DFT results

| Compound | Case | Method | Remark | Trap energy ET − EV for the +1/-3 transition, with respect to the In0.5Ga0.5As valence band [eV] |
|---|---|---|---|---|
| an In vacancy near the interface of pseudomorphic In0.5Ga0.5As on InP(001) | 2.2 Å into the In0.5Ga0.5As from interface 1, at a site bonded to 4 As | r²SCAN | one site in one model; one charge is only metastable; a nearby site is lower; a lower state of another sort isn't counted; the defect moves or rebonds away from this site; the same calculation in HSE06 missed its lab check | 0.31 |